DFT results

formula & symmetry & method & calculated band gap [eV] \\
\hline
Be2 S5 Sn1 Zn2 & Imm2, #44 & HISS & 0.87 \\